Calculated properties

According to r²SCAN+rVV10, the (110) surface of Hg4In3Ga5S16 [I-4] has a semilocal ionisation energy of 7.06 eV and a semilocal electron affinity of 5.24 eV. At the r²SCAN+rVV10 level, Ca2MgO2Cl2 [I4/mmm] shows a magnetic moment of 0.00 μB/atom. According to r²SCAN+rVV10, the ScAu4(121) surface [I4/m] has a surface energy of 1.50 J/m2. According to DFT (PBE), YRu2B2 [Fddd] has a magnetic moment of 0.00 μB/atom. At the r²SCAN+rVV10 level, MoO3 [R3c] shows a magnetic moment of 0.00 μB/atom. At the r2SCAN meta-GGA level, Ra2SrTeO6 [Fm-3m] shows a volume of 16.4 Å³/atom. According to r2SCAN meta-GGA, Ruddlesden-Popper Sr2HfO4 has a magnetic moment of 0.00 μB/atom. According to PBE, the HfN/2.6 nm HfO2/0.4 nm SiO2 gate stack with 3 N in the O layer has a threshold voltage of -0.408 V, a log10 of the gate leakage of -2.40 A/cm², an effective work function of 3.79 eV and a work of separation of 7.95 J/m².